Simulation summary

formula & symmetry & system & theory & remark & result \\
\hline
clean Cu(111) & - & Cl atom (bonded to Hf, and to Cu of the surface; one of 3 alike) of intact adsorbed HfCl4, surface concentration Γ = 1.14 nm⁻² & RPBE ΔSCF on r²SCAN+rVV10 geometries & not checked against measurements & Cl 2p3/2 core-electron binding energy shift (ΔCEBE) relative to Cl bound to Hf in an isolated HfCl$_{4}$ molecule once the adsorbate-free substrate's work function is added -2.87 eV \\
hexagonal La$_{2}$O$_{3}$ & P$\bar{3}$m1 & vacant O site (Va$_\text{O}$), O sublattice position coordinated by 6 La atoms, mean separation 2.73 Å, total spin magnetization 1 μB (charge state +1), 0 μB (charge state 0) & HISS & such barriers missed their lab check, and real ones can be far lower & classical electron trapping barrier from configuration-coordinate potential energy curves, defect charge +1 before capture 0.10 eV; nonradiative electron capture barrier in the Marcus approximation, charge state +1 before capture 0.10 eV \\
the reaction Sc(CH3CH(CH2)CH3)Cp2* + H* → ScCp2* + CH3CH(CH3)CH3* on Al/Sc-terminated Al3Sc(111) & - & - & rev-vdW-DF2 & this method puts whole depositions too far uphill; a pose with a barely broken bond is lower & energy of reaction with all species adsorbed separately -0.81 eV \\
isolated Au adatom on Au(111) biaxially stretched by 1.5% & - & - & transition-state theory on PBEsol with r²SCAN+rVV10's prefactor & not checked against measurements; only a scale, as the barrier is under 3 kT & adatom hop rate per path along the easy diffusion direction at 400 °C 1.1e+11 s⁻¹ \\
gas-phase ion-pair formation e⁻ + SnCl2(NCMe) → SnCl(NCMe)⁺ + Cl⁻ + e⁻ & - & NCMe: acetonitrile & ωB97M-V//ωB97X-D3(BJ) & not checked against measurements & thermodynamic threshold energy at 0 K 6.39 eV \\
amorphous SiO2 with 4.1 OH per nm² & - & gain peak (mostly the Si-H stretch of SiH bonded to Cl and two O) in the infrared difference spectrum (after less before, reacting groups only, field normal to the surface, 20 cm-1 line width) of the step O-SiHCl2* + H2O → O-SiHCl(OH)* + HCl (earlier: SiHCl3 binds at O-H and loses Cl as HCl), 1.5 nm² cell & r²SCAN+rVV10 & not checked against measurements; one small patch, and a learned potential made the glass; the product may have lower forms & IR band strength gained per cell, quoted for a single line with the same peak height 36 km/mol \\
(111)-oriented SrTiO$_{3}$/CaTiO$_{3}$ perovskite superlattice & - & alternating 1 and 3 cation planes, zero stress & r²SCAN+rVV10 & not checked against measurements & excess energy over a mechanical mixture of 0.25 perovskite SrTiO$_{3}$ and 0.75 perovskite CaTiO$_{3}$ 51.7 meV per formula unit \\
clean AlN(0001)-2×2 with Al adatoms & - & reaction InCH3(g) → InCH3* (adsorption of a growth species), 1.00 nm² cell & HSE06-D3(BJ)//r²SCAN+rVV10 & not checked against measurements & energy of adsorption (negative when energetically favourable) -2.77 eV \\
the first transition state in the aqueous cleavage of the Si-O bond of Si(OH)3-OGe(OH)3 (a cluster model of SiGe's oxide) by water & - & 3 further explicit waters, in pure water, associative path; at this point: Si-O forms & ωB97M-V/SMD//B3LYP-D4 & - & WBI of the Si–O bond to the leaving group 0.71; IAO charge on the central Si atom 1.90 e; partial charge on the leaving oxygen from intrinsic atomic orbital analysis -0.98 e; Wiberg bond index of the forming Si–O bond 0.22 \\
unsupported 5-cation-layer Hf$_{0.5}$Zr$_{0.5}$O$_{2}$ ($\bar{1}$11) slab cleaved from the monoclinic P21/c phase & - & Hf and Zr on alternating planes, each surface covered with 4 H$_{2}$O per 44 Å² cell & r²SCAN on r²SCAN+rVV10 geometries & not checked against measurements; some molecules are loosely bound and turn easily; sensitive to the arrangement of H & absolute vacuum-level difference between the two surfaces 0.03 eV \\
bare MgO(100) & - & reaction Mg* + 2 Hhfac(g) → Mg vacancy holding 2 H + Mg(hfac)2(g) at a top Mg atom (originally bonded to 5 O), 1.41 nm² cell & ωB97M-V//r²SCAN+rVV10 & r2SCAN+rVV10 missed its lab check on which materials etch & overall reaction energy per atom removed -0.38 eV \\
zinc-blende GaAs & F-43m & vacancy of As, charge 0, spin 1/2, about Cs symmetry, nucleus: As with 4 Ga at 2.44 to 2.51 Å, 5.99 Å from the atom with the most spin, mean of 2 alike & r²SCAN on HSE06 geometries & this charge is never the stable one; the isotropic part lacks core polarization; in a test radical the isotropic part was over 25% off the all-electron value & ⁷⁵As isotropic hyperfine coupling constant a$_{iso}$ 118 MHz; ⁷⁵As dipolar hyperfine coupling A$_{dip}$ (A∥ = A$_{iso}$ + 2A_dip) 7.59 MHz \\
amorphous InGaZnO$_{4}$ quenched at 270 K/ps & - & Ga atom (neighbours O at 1.85, 1.89, 1.95 and 2.03 Å; H at 1.74 Å; nearest metal Ga at 2.88 Å; 1.74 Å from the defect) at an O vacancy holding two H (charge 0; as two H on metals; the missing O was bonded to 2 In and 2 Ga; nearest metals Ga at 1.8 Å, In at 2.1 Å, Ga at 2.4 Å, In at 2.5 Å and In at 3.6 Å) & r²SCAN ΔSCF & not checked against measurements; a learned potential made the glass & Ga 2p core-level shift (CLS) from the mean Ga binding energy in the pristine film 0.17 eV \\
the gas-phase reaction La(guan)3 → La(guan)2 + guan & - & guan: N,N'-diisopropyl-2-dimethylamidoguanidinato & a collision-limit estimate on r²SCAN-D4//PBE0-D3(BJ) & not checked against measurements; the functionals disagree widely & upper limit of log10 k∞ (k∞ in s⁻¹) at 200 °C -26.3; upper limit of log10 k∞ (k∞ in s⁻¹) at 300 °C -17.7; upper limit of log10 k∞ (k∞ in s⁻¹) at 400 °C -11.7 \\
BHOC(CH$_{3}$)(CHC(CH$_{3}$)(O))(ads) → BOC(CH$_{3}$)(CHC(CH$_{3}$)(O))(ads) + H(ads) on Ni(111) & - & - & harmonic transition-state theory on rev-vdW-DF2 & this method missed its lab check on barriers & base-10 logarithm of the forward reaction rate constant in s⁻¹ at 200 °C 11.8; base-10 logarithm of the forward reaction rate constant in s⁻¹ at 300 °C 12.2; base-10 logarithm of the forward reaction rate constant in s⁻¹ at 400 °C 12.5; log10 k$_{b}$ (s⁻¹ per site, unit coverages) at 300 °C 10.7 \\
perovskite (BaTiO$_{3}$)_8 containing 6 substitutional Zr at Ti positions & - & one quasi-random cell, stress-free, space group Cmc21, pseudocubic axes a ≤ b ≤ c & DFT (PBEsol) & the same calculation in r2SCAN+rVV10 missed its lab check; the cell is polar, so this may be a frozen ferroelectric's response & soft TO mode frequency for E ∥ a 78 cm⁻¹; ω$_{soft}$ (E ∥ b) 78 cm⁻¹; frequency of the soft mode polarized along c 106 cm⁻¹; ratio of the soft-mode dielectric strength to the ionic permittivity along a 0.13; soft-mode share of the b-axis lattice permittivity 0.13; soft-mode fraction of the ionic dielectric tensor component ε$_{ion}$,cc 0.12 \\
Ge-Ge bond oxidation by aqueous peracetic acid (Ge cluster model GeH$_{2}$(GeH$_{3}$)-GeH$_{3}$) & - & one-step oxidation, [etchant] = 1 M, 3 extra explicit H2O & ωB97M-V/SMD//B3LYP-D4 & this method missed its lab check; B3LYP-D4 and ωB97M-V disagree, so the saddle may be misplaced; probably too high, as this functional overestimates saddles with a long O-O bond; ωB97M-V's barriers for Ge and SiGe are far above those from measured etch rates & ΔG‡ at 25 °C (maximum rise in G from the reactants or any prior minimum) 156.9 kJ mol⁻¹; decadic logarithm of the Eyring–Polanyi rate per bond in s⁻¹ at 25 °C with etchant at 1 mol dm⁻³ -14.7; decimal logarithm of the second-order Eyring rate coefficient per bond in dm³ mol⁻¹ s⁻¹ at 25 °C and infinite dilution -14.7 \\
atomic I adsorbed on Al-terminated RuAl(100) & - & - & rev-vdW-DF2 & - & adsorption-induced change in zero-point energy 0.01 eV; net QTAIM charge on the adsorbate -0.78 e; work-function difference between the surface with and without the adsorbate, one adsorbate per 1.07 nm² 0.87 eV; top harmonic vibrational frequency of the adsorbed species 114 cm⁻¹ \\
Si(100)-(2×1) surface with every surface dimer terminated by one F per atom & - & etch step (*Ge)2(*SiF)SiF → the surface without it + SiF2(g) (SiF2 leaving, with its neighbour's F; Ge in place of two of the site's Si neighbours), 1.18 nm² slab cell & r²SCAN+rVV10 & this method missed its lab check on desorption; for the first to leave a perfect terrace & ΔE$_{r}$ for forming the separated products 4.57 eV \\
an adatom of Ti on free-standing monolayer h-BN & - & - & r²SCAN+rVV10 & not checked against measurements & binding energy of the free neutral atom to the sheet (positive if bound) 0.84 eV \\
5-layer stack of WS2 in AbA BcB CbC BaB AbA stacking & - & stacking notation starts at the bottom, capitals mark anions & r²SCAN+rVV10 & not checked against measurements & CB edge position (0.53 of the way from the zone centre to K) vs. top vacuum level -4.126 eV; layer-resolved CBM weight (layer 1, numbered bottom to top) 15 %; layer-resolved CBM weight (layer 2, numbered bottom to top) 32 %; layer-resolved CBM weight (layer 3, numbered bottom to top) 34 %; layer-resolved CBM weight (layer 4, numbered bottom to top) 15 %; layer-resolved CBM weight (layer 5, numbered bottom to top) 5 % \\
the reaction Ti(CH3CH(CH3)O)4* → Ti(CH3CH(CH3)O)3(CH3C(CH3)O)* + H* on Si-terminated C54-TiSi2(111) & - & - & r²SCAN+rVV10//rev-vdW-DF2 & the same calculation in rev-vdW-DF2 missed its lab check; DFT didn't follow the whole path & forward activation barrier from the adsorbed reactant 1.13 eV; E$_{a}$,app (from the gas-phase reactant) -0.87 eV \\
beta-Mn-type CMo$_{3}$Re$_{2}$ & - & crystal structure from r2SCAN & r²SCAN + Boltzmann transport with a constant relaxation time & this method missed its lab check on Hall coefficients for a constant mean free path & weak-field ordinary Hall coefficient at 295 K -0.168 ×10⁻¹⁰ m³/C \\
Ru in place of one Si atom in the top plane of the Ni/Si-terminated NiSi(111) surface & - & axes b < a < c, Ru relaxes off the site & RPBE on rescaled rev-vdW-DF2 geometries & the same calculation in rev-vdW-DF2 missed its lab check on pure metals; a whole plane shifted sideways, so it may depend on the slab's size; metastable, as a structure with a displaced host atom lies lower & formation energy of substitutional Ru on the Si site (referenced to the elemental solids) 1.45 eV; impurity segregation energy, E(this site) − E(same site type 4.9 Å deep) -0.81 eV \\
gas-phase reaction ZnBr2 → ZnBr + Br & - & - & CCSD(T)//PBE0-D3(BJ) & - & enthalpy of reaction at 298 K 381.4 kJ mol⁻¹ \\
gas-phase reaction AsH2Br → AsH + HBr & - & - & transition-state theory on r²SCAN-D4//ωB97M-V & not checked against measurements; the products need a change of spin & log10(k∞/s⁻¹) at 200 °C -9.5; log10(k∞/s⁻¹) at 300 °C -5.4; log10(k∞/s⁻¹) at 400 °C -2.4 \\
a free-standing (011) film of 8 cation layers cut from polar orthorhombic (Pca21) HfO2 & - & polar axis c, with 3 × (O replaced by NH) on each face per 37 Å² cell & one-shot HSE06 on r²SCAN+rVV10 orbitals and geometries & not checked against measurements; includes the effect of the field from its faces' net charge & slab excess energy over the bulk crystal and isolated NH$_{3}$ and H$_{2}$O at 0 K, divided by the combined area of both faces 2.905 J/m²; total energy referenced to the monoclinic (P21/c) bulk crystal and isolated NH$_{3}$ and H$_{2}$O at T = 0 K 913.7 meV per cation \\
one Ag atom on free-standing graphene with a single C vacancy, at 4% biaxial tension & - & - & r²SCAN+rVV10 & this method missed its lab check & adsorption energy at the most stable site, relative to the isolated atom (positive = bound) 2.74 eV; saddle-point energy for passing through, measured from the free-atom limit -1.09 eV; energy relative to bulk Ag at its deepest site 0.42 eV; energy relative to bulk Ag at the transition state for passing through 2.08 eV; ΔE$_{min}$ (ref. adatom on pristine sheet) -2.44 eV; saddle-point energy for permeation through the sheet, relative to an adatom on the pristine sheet -0.78 eV \\
freestanding (011)-oriented ZrO$_{2}$ thin film 8 cation layers thick, cut from the ferroelectric orthorhombic Pca2_1 phase & - & P along c, adsorption of 2 OH⁻ on the P+ surface and 2 H⁺ on the P− surface per 38 Å² & r²SCAN+rVV10 & not checked against measurements & polar displacement at the film centre normalised to bulk, projected on the bulk polarisation direction 190 %; abs. IP polar displacement, cations vs. anions, film center 0.377 angstrom; mid-film polar displacement δ$_{z}$ (cations relative to anions, z toward the positive face) 0.398 angstrom \\
gaseous GeHBr2⁻ & - & singlet, anion of: dibromogermyl radical & ωB97X-D3(BJ) & - & ZPE correction 0.231 eV \\
gas-phase dissociation CuCp(PMe3)⁺ → Cu(PMe3) + Cp⁺ & - & - & ωB97M-V//ωB97X-D3(BJ) & not checked against measurements & D(0 K) 5.22 eV \\
surface reaction Ru(OH)F4* + H* ⟶ RuF4* + H2O* on the Ru(0001) slab & - & - & r²SCAN+rVV10//rev-vdW-DF2 & this method puts whole depositions too far uphill & energy of reaction with all species adsorbed separately 0.40 eV \\